First-principles data

DD-RSH-CAM gives a Re dopant on a Hf site (ReHf) in ordered Hf0.5Zr0.5O2 [#4] (an ordered alloy) (remark: a further charge may be stable) a q_max (stable charge states) of 3 e and a q_min (lowest stable charge state) of -5 e.
ωB97M-V/C-PCM//B3LYP-D4 predicts that the aqueous cleavage of the Si-H bond of Si-H at a corner of a ten-atom cage cut from silicon and capped with H, as on a (111) face (a cluster model of silicon) by HF with H3O⁺ (3 further explicit waters, etchant at 1 mol/L, its parts already together, direct path with no adduct) (remark: this method missed its lab check) has a Gibbs energy change ΔG for forming the prereaction complex from the separated reactants at 25 °C of 41.9 kJ mol⁻¹, a ΔG(separated reactants → TS) at 25 °C for Si–H rupture accompanied by Si–F formation and H transfer of 160.1 kJ mol⁻¹ and a relative free energy of the product complex (PC) at 25 °C, with the sum of the isolated reactants set to zero of -30.9 kJ mol⁻¹.
HSE06 on r²SCAN geometries predicts that an O atom (bonded to 3 Ga; 2.49 Å from the defect) at interstitial H (charge -1; as a hydroxyl; nearest metals Ga at 2.3 Å, Ga at 2.6 Å, In at 2.7 Å, Ga at 2.8 Å and Ga at 3.1 Å) in amorphous InGaO_x (In/Ga = 1/5) (remark: such values missed their lab check; a learned potential made the glass; metals trap two of the electrons, and in HSE06 such forms are almost never as stable as charge +1; the sign means little, as η is near 1) has a ¹⁷O C_Q of 5.65 MHz.
ωB97X-D3(BJ) gives the gas-phase silylation Ni(CH2CHCH2)Cp + SiHCl3 → Ni(SiCl3)Cp + CH3CHCH2 a Ni–C bond distance (reacting bond, first reactant) of 1.94 angstrom, a MBO of the reacting Ni–C bond in reactant 1 of 1.96, a first reactant's Hirshfeld charge on nickel of 0.10 e, a d(H–Si) of the reacting bond in the second reactant of 1.47 angstrom and a second-reactant Mayer bond order for the H–Si bond that undergoes reaction of 0.94.